First-principles data

orthorhombic MgHfZrIn in Pmmm, orthorhombic by MS0 (remark: doubtful: it includes the strain energy of another functional's geometry) → formation energy referenced to the P4/mmm phases of MgZr2In and MgHf2In -3.332 meV per atom